DFT results

CuRu$_{2}$Ti$_{3}$ (I4/mmm), I4/mmm ordering, 56% unlike pairs / MVS / DOS near E$_{F}$ (about ±0.4 eV) 0.674 states/eV per atom
Cs2GeClBr3 (Immm), -3% biaxial strain in the (001) plane, other dimensions held / SCAN / directional harmonic mean hole mass ⟨1/m$_{h}$*⟩⁻¹ 0.147 m_e
OsBa$_{2}$As$_{2}$ (I4/mmm) / r²SCAN (remark: doubtful: it includes the strain energy of another functional's geometry) / heat of formation -0.4 eV atom⁻¹
PdNiLi$_{2}$Cs$_{2}$Se$_{4}$ (Pmm2) / CAM-B3LYP / theoretical smallest valence-to-conduction band gap at the same k-point 4.646 eV